formula, space group, functional, remark, result
La3Rh4P4, No. 71, r2SCAN, -, reflectance dip wavelength 740 nm; reflectance at the dip 44 %
C10H10Cl6N2O2U, No. 2, r²SCAN+rVV10, -, ratio of bulk modulus to shear modulus 3.05; longitudinal sound velocity vL 2.86 km/s; S-wave velocity VS 1.37 km/s; mean sound velocity vm 1.54 km/s; θD 189 K; minimum lattice thermal conductivity 0.53 W m⁻¹ K⁻¹
Ti4O7, P1, r²SCAN+U, -, C11 289 GPa; C12 126 GPa; C13 144 GPa; C22 302 GPa; C23 128 GPa; C33 301 GPa
Sc6Zn3Al, No. 11, r2SCAN, -, magnetic moment 0.00 μB per atom
Li2TlPuO6, No. 146, r2SCAN, -, average Bader volume of Li 3.2 Å3; average Bader volume of Tl 15.4 Å3; average Bader volume of Pu 13.0 Å3; average Bader volume of O 14.2 Å3
Fr2KSmF6, No. 225, r²SCAN shifted to the HSE06 gap, 4f levels left out, n(0) 1.51; ε_inf 2.28; optical constant n at 589 nm 1.52; Abbe number (νd) 83; photon energy hν at the 1 per micron onset of direct absorption 8.24 eV; calculated optical absorption onset relative to Eg 0.07 eV
CaPd3Bi, No. 74, r2SCAN, -, ωp 3.86 eV; square root of the mean-square Fermi velocity 5.99 ×10⁵ m/s; ρλ 21.5 ×10⁻¹⁶ Ω m²; lowest plasma frequency ωp 2.88 eV; plasma frequency along the direction where it is highest 4.48 eV; resistivity scaling figure of merit ρλ for the best axis 18.3 ×10⁻¹⁶ Ω m²
K2YUTe4, No. 10, r²SCAN+rVV10, -, magnetic moment 0.00 μB per atom
SrAg4In6, No. 187, r2SCAN, -, shear modulus μ 14.1 GPa; modulus of elasticity in tension 39.1 GPa; Poisson's coefficient ν 0.39; crystal density 7.77 g/cm^3; hydrostatic bulk modulus 58.7 GPa; elastic anisotropy (universal index) 0.67
ordered Cu2Cd0.5Zn0.5SnS4, No. 111, r2SCAN, -, in-plane electron effective mass m*ab 0.12 m_e; electron effective mass along the c axis 0.11 m_e
C12H19N5O2, No. 2, r²SCAN+rVV10, -, mean Bader charge on carbon atoms 0.54 e; mean Bader charge on hydrogen atoms 0.06 e; mean Bader charge on oxygen atoms -1.20 e; mean Bader charge on nitrogen atoms -1.05 e
Y6IrZn5, No. 65, r2SCAN, -, average Bader volume of Y 16.8 Å3; average Bader volume of Ir 33.3 Å3; average Bader volume of Zn 26.1 Å3
Cu2Au5Al, No. 55, r2SCAN, -, L* (CIELAB colour) 83; CIE a* 6; CIELAB yellow-blue coordinate b* 8; C* value in CIELAB color space 10
C16H12Cl2CoN8, No. 2, r²SCAN+rVV10, -, shear modulus μ 7.0 GPa; modulus of elasticity in tension 18.8 GPa; Poisson's coefficient ν 0.34; crystal density 1.73 g/cm^3; hydrostatic bulk modulus 18.3 GPa; elastic anisotropy (universal index) 4.9
Ni3S4, No. 12, r2SCAN, -, mean Bader charge on nickel atoms 0.75 e; mean Bader charge on sulfur atoms -0.57 e
SrCa3IrO6, No. 5, r2SCAN, -, electron effective mass 12.00 m_e